[RPBE ΔSCF on r2SCAN+rVV10 geometries] uncovered (111) face of CoSi₂ with a terminal silicon–cobalt–silicon trilayer, Co atom (bonded to 7 C, and to Si of the surface) of intact adsorbed CoCp(CO)2, θ = 0.91 nm⁻² (remark: its lab check passed, but had no case like this; partly dissociated, with a bond stretched by over 18%; less sure for a transition metal in a compound): core-level Co 2p3/2 binding-energy shift (relative to the substrate's own line) = 0.98 eV